Simulation summary

* ordered NbAs₀.₁₂₅P₀.₈₇₅ (Cmm2, no. 35): WC+SOC calculated band gap 0.00 eV
* Zr₃O (R3̄c, no. 167): r²SCAN+SOC calculated band gap 0.00 eV
* V3Zn6Al2Ga (C2/m), -1.5% biaxial strain in the (001) plane: hybrid DFT (HSE06) calculated band gap 0.00 eV
* Sr₂Ca₂Bi₂S (I4/mmm, no. 139), under uniaxial strain of -4.5% in the [001] direction: GW (G0W0@HSE06) calculated band gap 1.11 eV